Simulation summary

Crystal & Space group & System & Method & Remark & Result & experimental value \\
\hline
trigonal Mn2 P2 Sr1 & P-3m1 & (11-20) slab, 5.7 Å thick film & GGA-PBEsol & - & vacuum work function 3.17 eV & - \\
rhombohedral As1 Ga1 In1 N1 & R3m & - & LDA & doubtful: it includes the strain energy of another functional's geometry & enthalpy of formation 0.09 eV/atom & - \\
LiNiO2 & I41/amd & (001) surface, 8.3 Å film & GGA-PBE & - & mean NN distance 1.934 Å; film thickness (nucleus to nucleus) 6.804 Å; shortest interatomic distance d$_{min}$ 1.889 Å & - \\
Fe & Fm-3m & (001) surface, 18.7 Å film & MEAM (force field) & - & surface energy per unit area 2.35 J/m² & Fe (bcc, Im-3m): mean surface energy 2.1 J/m² \\
La2Ni4Zn3Ge3 & P6/mmm & - & GGA-PBE & - & N(E) within ~0.4 eV of E$_{F}$ 0.541 states/eV per atom & - \\
hexagonal GaS & - & Pb$_\text{Ga}$ defect, +1% biaxial strain in the (0001) plane, 1/16 doping & PBE+D3(BJ) & - & unit-cell edge length a 3.642 Å; unit cell dimension c 15.54 Å; mean distance between the dopant and its 4 nearest neighbours 2.668 Å; ΔV/V (per-atom volumes) 0.903 % & - \\
CsGaS$_{2}$-mC16 & C2/c & - & GGA-PBEsol & - & bulk modulus B 16 GPa & - \\
trigonal C1 Hf1 N1 Zr1 & P3m1 & (11-20) slab, 8.0 Å thick film & SevenNet-l3i5 (machine-learned potential) & - & surface energy per unit area 2.32 J/m² & - \\